Computed values

the aqueous oxidation of the Ge-Te bond of GeH2(OH)-TeGeH3 (a cluster model of GeTe) by Br2, 3 further explicit waters, etchant at 1 mol/L, multistep oxidation by ωB97M-V/SMD//B3LYP-D4 (remark: this method missed its lab check; rough, as its top isn't a saddle) -> electronic part (gas phase) of the Gibbs activation barrier at 25 °C -46.6 kJ/mol, continuum solvation component of the Gibbs free energy barrier at 25 °C 24.3 kJ/mol, ZPE part of the Gibbs barrier (25 °C) 6.9 kJ/mol, thermal enthalpy contribution to ΔG‡ at 25 °C -0.5 kJ/mol, entropy term (-TΔS) of the free energy barrier at 25 °C 58.5 kJ/mol